First-principles data

We ran r²SCAN on HSE06 geometries on calcium incorporated on the aluminum sublattice adjacent to carbon incorporated on the nitrogen sublattice in w-AlN (charge -1, spin 1/2, about C3v symmetry, nucleus: N with 3 Al at 1.82 to 1.84 Å and 1 Ca at 2.19 Å, 3.59 Å from the atom with the most spin, mean of 3 alike) (remark: in a test radical the isotropic part was over 25% off the all-electron value) and found that its isotropic ¹⁴N hyperfine coupling a is 0.43 MHz and its axial ¹⁴N hyperfine coupling b (A∥ = a + 2b) is 0.31 MHz.
We ran HSE06 on vanadium (V, which isn't a vacancy) on B's site in BN (space group F-43m) (charge 0, spin 1, about Td symmetry, nucleus: N with 3 B at 1.52 Å and 1 V at 1.83 Å, 1.83 Å from the atom with the most spin, mean of 4 alike) and found that its isotropic ¹⁴N hyperfine coupling a is -3.63 MHz, its axial ¹⁴N hyperfine coupling b (A∥ = a + 2b) is -0.31 MHz, its quadrupole coupling eQVzz/h of ¹⁴N is -2.22 MHz, its field-gradient asymmetry η is 0.00, its net spin on the atom (in its Voronoi cell) is 0.016 electrons and its net s spin on the atom (in its PAW sphere) is -0.003 electrons.
When titanium incorporated on the silicon sublattice adjacent to carbon incorporated on the silicon sublattice in beta-Si3N4 (charge -3, spin 1/2, about C1 symmetry, nucleus: N with 1 C at 1.43 Å, 1 Si at 1.70 Å and 1 Ti at 1.91 Å, 1.91 Å from the atom with the most spin) is calculated with DD-PBE0 on HSE06 geometries, the isotropic ¹⁴N hyperfine coupling a is -5.56 MHz, the axial ¹⁴N hyperfine coupling b (A∥ = a + 2b) is -0.68 MHz, the quadrupole coupling eQVzz/h of ¹⁴N is 2.76 MHz and the net spin on the atom (in its Voronoi cell) is -0.008 electrons.
We ran HSE06 on B on Ga's site next to P on N's site in wurtzite GaN (space group P63mc) (charge +1, spin 1/2, about Cs symmetry, nucleus: N with 1 B at 1.58 Å and 3 Ga at 2.00 to 2.09 Å, 2.87 Å from the atom with the most spin) (remark: this charge is never the stable one) and found that its isotropic ¹⁴N hyperfine coupling a is 9.80 MHz, its axial ¹⁴N hyperfine coupling b (A∥ = a + 2b) is 5.18 MHz, its quadrupole coupling eQVzz/h of ¹⁴N is -1.07 MHz, its field-gradient asymmetry η is 0.49, its net spin on the atom (in its Voronoi cell) is 0.098 electrons and its net s spin on the atom (in its PAW sphere) is 0.005 electrons.